Simulation summary

Compound & System & Theory & Remark & Result \\
\hline
a-Al$_{2}$O$_{3}$ slab with 7.2 surface OH per nm² & reaction OH* + BuNH2 → C4H10N* + H2O (BuNH2 = butylamine), at a gas pressure of 10 Pa, in a 1.11 nm² simulation cell & transition-state theory on r2SCAN+rVV10 & this method missed its lab check on sticking probabilities; one patch of a glass that a learned potential made; the slab has a lower form & log10 of the net rate per site in s⁻¹ at 150 °C, ignoring competing reactions -7.1; log10 of the net rate per site in s⁻¹ at 250 °C, ignoring competing reactions -2.7; log10 of the net rate per site in s⁻¹ at 350 °C, ignoring competing reactions -1.4; log10 of the net rate per site in s⁻¹ at 450 °C, ignoring competing reactions -1.2 \\
a-TiO$_{2}$ slab with 4.1 surface OH per nm² & reaction O-H* + MoCl5 → O-MoCl4* + HCl at a full inhibitor layer of trimethoxy(propyl)silane (bound by Si(nPr)(OMe)3 + H* → SiC5H13O2* + CH4O; 2.0 per nm²), less one molecule per cell,, at a gas pressure of 10 Pa, in a 1.46 nm² simulation cell & transition-state theory on optB88-vdW//r2SCAN+rVV10 & not checked against measurements; one patch of a glass that a learned potential made; with estimated vibrations & log10 of the net rate per site in s⁻¹ at 250 °C, ignoring competing reactions 2.5; log10 of the net rate per site in s⁻¹ at 400 °C, ignoring competing reactions 2.7; log10 of the net rate per site in s⁻¹ at 550 °C, ignoring competing reactions 2.1 \\
a-HfO$_{2}$ slab with 6.7 surface OH per nm² & reaction O-[C5H13O2Si]* + HfCp2Me2 → O-Hf(C5H5)2Me* + [C5H13O2Si]Me* (HfCp2Me2 = bis(cyclopentadienyl)dimethylhafnium) at a full inhibitor layer of trimethoxy(propyl)silane (bound by Si(nPr)(OMe)3 + H* → SiC5H13O2* + CH4O; 2.5 per nm²), less one molecule per cell,, at a gas pressure of 10 Pa, in a 1.19 nm² simulation cell & transition-state theory on optB88-vdW//r2SCAN+rVV10 & not checked against measurements; an unconfirmed saddle; one patch of a glass that a learned potential made; the product can fall back, so it assumes a further step that takes 1 s; with estimated vibrations & log10 of the net rate per site in s⁻¹ at 150 °C, ignoring competing reactions -16.1; log10 of the net rate per site in s⁻¹ at 250 °C, ignoring competing reactions -13.2; log10 of the net rate per site in s⁻¹ at 350 °C, ignoring competing reactions -11.6 \\
TiN (100), bare & reaction [C4H10O3Si]H* + MoCl5 → [C4H10O3Si]MoCl4* + HCl at a full inhibitor layer of butyltrihydroxysilane (bound by Si(nBu)(OH)3 → SiC4H11O3* + ½ H2; 5.6 per nm²), at a gas pressure of 10 Pa, in a 1.78 nm² simulation cell & transition-state theory on optB88-vdW//r2SCAN+rVV10 & not checked against measurements; from a constrained structure, not a true saddle; its electronic state is in doubt; the adsorbed precursor is ionized, so this holds only at about one per cell; the final products' energy is unknown; with estimated vibrations & log10 of the net rate per site in s⁻¹ at 250 °C, ignoring competing reactions -47.3; log10 of the net rate per site in s⁻¹ at 400 °C, ignoring competing reactions -37.3; log10 of the net rate per site in s⁻¹ at 550 °C, ignoring competing reactions -30.9 \\